First-principles data

Q: What does r²SCAN give for the (11$\bar{2}$0) facet of delta-Ni$_2$Al$_3$ (spin-paired calculation)?
A: The surface energy is 1.88 J/m2.

Q: What does r²SCAN give for the yttrium uranium germanide Y$_3$UGe$_3$ in R3c, No. 161?
A: The volume is 25.0 Å³/atom.

Q: What does r2SCAN+rVV10 give for 3C-SiC in F-43m?
A: The density is 3.23 g/cm³, the energy above competing phases is -318 meV/atom and the cohesive energy is 6.59 eV/atom.
When it is measured, the density is 3.211 g/cm³ (3C) and the cohesive energy is 6.15 eV per atom (zincblende).

Q: What does r2SCAN+rVV10 give for Ca$_4$GeSiO$_8$ in P2$_1$/m, No. 11?
A: The magnetic moment is 0.00 μB/atom.

Task: estimate the r²SCAN result for Hf$_6$CN$_5$ in C2/m, No. 12.
Answer: shear modulus 177 GPa and Young's modulus 436 GPa

Task: estimate the a learned potential, on a structure that the potential relaxed and DFT didn't result for the rhenium boride ReB in P$\bar{6}$m2, No. 187.
Answer: volume by a learned potential, on a structure that it relaxed and DFT didn't 10.49 Å³ per atom, formation energy by a learned potential, on a structure that it relaxed and DFT didn't -0.279 eV per atom and energy above rivals by a learned potential, on a structure that it relaxed and DFT didn't 40 meV per atom

Task: estimate the HSE06 result for Y$_3$Si$_6$N$_{11}$ in P4bm, No. 100.
Answer: calculated least direct gap 4.34 eV and calculated band gap with spin-orbit coupling 4.31 eV

Task: estimate the HSE06 result for BiO(NO$_3$) (bismuthyl nitrate) in P2$_1$/m, No. 11.
Answer: calculated least direct gap 4.24 eV and calculated band gap with spin-orbit coupling 3.81 eV